Simulation summary

InAl<sub>3</sub>N<sub>4</sub> (#8) | r2SCAN meta-GGA | equilibrium volume at 300 K 11.72 Å³ per atom | mass density at 300 K 4.46 g/cm³ | static bulk modulus 189 GPa | 0 K bulk modulus 184 GPa | 300 K bulk modulus 183 GPa | Cp at 300 K 132.0 J/(mol K)